DFT results

compound	symmetry	theory	theoretical min. direct gap [eV]
Cu2OsBr6	R-3, No. 148	r2SCAN+rVV10	0.16
vanadium dibromide	R-3m, No. 166	HSE06	4.11
Mg3SiSe4I2	Pnma	HSE06	3.20
MoO2Cl2·H2O	Pmn21, No. 31	r2SCAN+rVV10	2.64
KTaSe3	P63mc	HSE06	0.22
MoSeBr3	C2/m	HSE06	1.25
CaAl2P2	P63/mmc, No. 194	HSE06	2.46
Cs2Mg(TeO3)2	P-3m1	HSE06	4.92